FeSi-type osmium monosilicide (P2_13), V(Si)[0]; r2SCAN with the RPA's correction; energy of a vacancy of the most electronegative element with the RPA's correction 2.76 eV